Computed values

At the HSEsol level, Ta substituting for V in Zr2V3Cr in R-3m (1 in 12) shows a density of states within about 0.4 eV of the Fermi energy of 0.784 states/eV per atom.
At the r²SCAN level, a Se dopant on a Cd site in chalcopyrite CdGeP2 in I-42d (substituted fraction x = 1/10) shows a calculated width of the largest electronic gap close to E_F of 1.171 eV and a calculated HOMO-LUMO gap of 1.171 eV. As measured, undoped CdGeP2 (I-42d) has a band gap of 1.8 eV.
According to r²SCAN, CaPdAgZn(11-20) in R3m (8.8 Å thick film) has a work function of 3.8 eV.
At the r²SCAN level, the (010) surface of La2IrPd in Amm2 (3.9 Å film) shows a work function of 2.3 eV.
At the r²SCAN level, Ti3VSi2Ge2 in Pmmm shows a density of states within about 0.4 eV of the Fermi energy of 0.580 states/eV per atom.
At the PET-OMAD-S (machine-learned potential) level, Sc2AgGa(1 1 0) in P4/mmm (7.0 Å thick film) shows a surface energy per unit area of 1.2 J/m2.
At the LDA level, PbSnO3(1 0 0) in C2/m (18.8 Å thick film) shows a VBM depth below vacuum of 6.7 eV.
At the PET-OMAD-S (machine-learned potential) level, orthorhombic PdGe shows an E_f of -0.5 eV atom⁻¹.